DFT results

At the RPBE//rev-vdW-DF2 level, SiH3/NbSi2(10-12) adlayer system with Si termination (1.53 nm² of surface per periodic cell) (remark: not checked against measurements; at best metastable in rev-vdW-DF2) shows a mean formation energy per adsorbate (9.8 per nm², against SiH4(g) and H2(g)) of 0.50 eV. According to DFT-r2SCAN, an In atom (with a share of the trapped electrons; neighbours O at 2.09, 2.22, 2.25 and 2.47 Å; nearest metal Zn at 2.91 Å; 3.88 Å from the defect) at an O vacancy holding one H (charge -1; as H on metal; the missing O was bonded to 1 In and 3 Zn; nearest metals Zn at 2.0 Å, Zn at 2.1 Å, Zn at 2.4 Å, In at 2.5 Å and Zn at 3.1 Å) in In-Zn-O in the amorphous phase (In:Zn at. ratio 1:3) (remark: such values missed their lab check, which had only other elements; a learned potential made the glass; it may ionize in a larger cell; metals trap two of the electrons, and in HSE06 such forms are almost never as stable as charge +1; includes a lasting rearrangement of the glass) has a quadrupole coupling C_Q of ¹¹⁵In of -250 MHz and a field-gradient asymmetry η of 0.76.